DFT results

t-ZrO2 (112) slab in vacuum (P42/nmc, 8 cation layers), indexed with a = 3.6 Å, b = 3.6 Å, c = 5.2 Å, clean slab biaxially strained by +3% by r²SCAN+rVV10 (remark: not checked against measurements; it may have no barrier to the lower form; only metastable) → average bond length d_avg of surface O coordinated to 2 metal atoms 1.98 Å, average net atomic charge (Bader) of surface oxygen with 2 cation neighbors -1.25 e, average bond length d_avg of surface O coordinated to 3 metal atoms 2.17 Å, average net atomic charge (Bader) of surface oxygen with 3 cation neighbors -1.34 e
slab model of the orthorhombic Pca21 HfO2 (111) surface (free-standing, 2 cation layers), bulk P ∥ c, 1×2 cell, 1 × (O²⁻ addition at the +P face, O²⁻ removal at the −P face) per 90 Å² cell, ±P as cut by r²SCAN+rVV10 (remark: not checked against measurements; the film left that phase as it relaxed, and what it became depends on the search) → mean M–(μ_2-O) bond distance on the face with positive bound charge 1.98 Å, average Bader charge of 2-fold coordinated O on the positive polar surface -1.24 e, mean M–(μ_3-O) bond distance on the face with positive bound charge 2.13 Å, average Bader charge of 3-fold coordinated O on the positive polar surface -1.31 e, mean M–(μ_4-O) bond distance on the face with positive bound charge 2.19 Å, average Bader charge of 4-fold coordinated O on the positive polar surface -1.35 e
substrate-free ultrathin film of anatase-type TiO2 (parent space group I41/amd, (100) orientation, 12 cation layers), uncovered surfaces by r²SCAN+rVV10 (remark: not checked against measurements) → mean cation–O bond length for 2-coordinate O on the higher-vacuum-level side 1.83 Å, average partial charge (Bader) of O with cation coordination number 2 at the higher-vacuum-level termination -1.03 e, mean cation–O bond length for 3-coordinate O on the higher-vacuum-level side 2.00 Å, average partial charge (Bader) of O with cation coordination number 3 at the higher-vacuum-level termination -1.25 e
substrate-free SnO2 film (tetragonal rutile, P42/mnm) with (101) orientation and 6 layers of cations, lateral cell dimensions optimized, as-cut areas used, no adsorbates by r²SCAN+rVV10 (remark: not checked against measurements) → average bond length d_avg of surface O coordinated to 2 metal atoms 1.98 Å, average net atomic charge (Bader) of surface oxygen with 2 cation neighbors -1.20 e, average bond length d_avg of surface O coordinated to 3 metal atoms 2.11 Å, average net atomic charge (Bader) of surface oxygen with 3 cation neighbors -1.27 e
slab model of the orthorhombic Pca21 Hf0.5Zr0.5O2 (101) surface (free-standing, 3 cation layers), [001] polar axis, Hf and Zr on alternating atomic planes, pristine surfaces identified by the unrelaxed slab's polarization by r²SCAN+rVV10 (remark: not checked against measurements; the film left that phase as it relaxed, and what it became depends on the search) → mean M–(μ_2-O) bond distance on the face with positive bound charge 1.99 Å, average Bader charge of 2-fold coordinated O on the positive polar surface -1.24 e, mean M–(μ_3-O) bond distance on the face with positive bound charge 2.14 Å, average Bader charge of 3-fold coordinated O on the positive polar surface -1.32 e
a free-standing (10-10) film of 6 cation layers cut from wurtzite (P63mc) AlN, 2×1 cell, with 4 H2O taken up on each face per 31 Å² cell by r²SCAN+rVV10 (remark: not checked against measurements) → average bond length d_avg of surface O coordinated to 2 metal atoms 1.72 Å, average net atomic charge (Bader) of surface oxygen with 2 cation neighbors -1.64 e, average M–OH bond length for surface OH coordinated to 1 cation 1.73 Å, average Bader charge of surface OH bonded to 1 cation -0.86 e
a free-standing (001) film of 6 cation layers cut from θ (C2/m) Al2O3, indexed on a 11.8 × 2.9 × 5.6 Å cell, in-plane lattice relaxed, with areas as cut, bare by r²SCAN+rVV10 (remark: not checked against measurements; the film left that phase as it relaxed, and what it became depends on the search) → average bond length d_avg of surface O coordinated to 2 metal atoms 1.69 Å, average net atomic charge (Bader) of surface oxygen with 2 cation neighbors -1.60 e, average bond length d_avg of surface O coordinated to 3 metal atoms 1.78 Å, average net atomic charge (Bader) of surface oxygen with 3 cation neighbors -1.67 e